tetragonal Na3MgP in P4/nmm
functional: r2SCAN+rVV10
least plasma energy over polarisations: 1.09 eV
share of sunlight that a flat surface absorbs: 50 %
plasmonic quality −ε1/ε2 at 633 nm: 1.35
reflectance at 633 nm: 39 %
transmittance of daylight through a film 10 nm thick: 78 %
contrast of the reflectance between polarisations at 633 nm: 66 points